| crystal | symmetry | theory | E_mix (ref. SrSn2Sb2 and SrSn2As2, both R-3m) [meV/atom] |
|---|---|---|---|
| ordered SrSn2Sb0.5As1.5 | #8 | mBEEF | 9.627 |
| SrSn2SbAs | #12 | r²SCAN50 | 20.67 |